Calculations on Ti$_{6}$In$_{2}$O [P-3m1] (relaxed from P-3m1) with DFT-PBEsol yield an E$_{f}$ of -0.81 eV/atom.
With r²SCAN-L, we obtain for SrY$_{2}$S$_{3}$ [P-3m1] (P-3m1 ordering, 17% unlike pairs) (remark: doubtful: it includes the strain energy of another functional's geometry) an E$_{f}$ of -2.23 eV/atom.
Calculations on V$_{4}$WRu [P4/mmm] with MS0 (remark: doubtful: it includes the strain energy of another functional's geometry) yield an E$_{f}$ of -0.29 eV/atom.
With PET-OMAD-S (machine-learned potential), we obtain for K$_{2}$InH$_{5}$ [P4/mmm] an E$_{f}$ of -0.08 eV/atom.
With BEEF-vdW, we obtain for CoAu5In2Bi2 [P3m1] an E$_{f}$ of 0.06 eV/atom.
Calculations on Eu$_{4}$MgIn$_{3}$ [R-3m] with hybrid DFT (HSE06) yield an E$_{f}$ of -0.41 eV/atom.
Calculations on C$_{6}$H$_{22}$F$_{4}$N$_{2}$Sn [P-1] with PBEsol+D3(BJ) (remark: doubtful: it includes the strain energy of another functional's geometry) yield an E$_{f}$ of -0.59 eV/atom.
With DFT (r2SCAN), we obtain for V$_{2}$MoCrN$_{4}$ [P-6m2] an E$_{f}$ of -0.86 eV/atom.